Calculated properties

| compound | case | method | remark | ΔΔE_TS (covered − clean, each vs. gas phase) [eV] |
|---|---|---|---|---|
| reaction Ru(CH3)Cp(CO)2* → Ru(CH2)Cp(CO)2* + H* on Ru(0001) precovered with 6.3 CH3 per nm² | supercell area of 1.59 nm² | r²SCAN+rVV10//rev-vdW-DF2 | the same calculation in rev-vdW-DF2 missed its lab check on clean surfaces' barriers; the barrier may be too high, as the path starts above the reactants' lowest state; the layer rearranges into a higher form than its reference, and a lower one may exist; the search may have missed a lower arrangement of the layer | 2.17 |